DFT results

hydroxylated α-Al2O3(0001), with 15.3 bridging OH per nm², Al atom (bonded to F and 2 C, and to O of the surface) of intact adsorbed AlMe2F, coverage 0.73 per nm² / PBEsol ΔSCF on r²SCAN+rVV10 geometries (remark: not checked against measurements) / core-level Al 2p3/2 binding-energy shift (relative to Al bonded to F and 2 C in gaseous AlMe2F): -2.81 eV